DFT results

According to DFT-HSE06, interstitial H next to interstitial N in monoclinic HfO2 (P21/c) (charge -1, spin 1/2, about C1 symmetry, nucleus: Hf with 7 O at 2.05 to 2.33 Å and 1 N at 2.28 Å, 2.28 Å from the atom with the most spin) (remark: this charge is never the stable one; the isotropic part lacks core polarization) has a smallest-magnitude principal value of the ¹⁷⁷Hf hyperfine tensor of -15.1 MHz, a ¹⁷⁷Hf A-tensor eigenvalue of intermediate magnitude of -21.2 MHz and a largest-magnitude principal value of the ¹⁷⁷Hf hyperfine tensor of -21.5 MHz.